La4Fe6O15 [Cm, no. 8]; HSE06 hybrid DFT; calculated band gap E_g: 3.26 eV